First-principles data

reaction cyclo[C(C(C)(CH2))CCC(CH2)CHCH]* → cyclo[C(CH2)CCCCHCH]* + CH2CC* on Ru(10-15) by r2SCAN+rVV10//rev-vdW-DF2 (remark: the same calculation in rev-vdW-DF2 missed its lab check) => activation barrier relative to the adsorbed reactant 1.57 eV
AlN, layered hexagonal, buckling suppressed by constraint, Yb dopant on 16.7% of cation sites, stress-free, one quasi-random Al40Yb8N48 cell by r2SCAN+rVV10 => effective coordination number around Al 4.4, mean bond length at Al sites 1.961 Å, effective coordination number around Yb 4.9, mean bond length at Yb sites 2.182 Å, effective coordination number around N 4.3, mean bond length at N sites 1.983 Å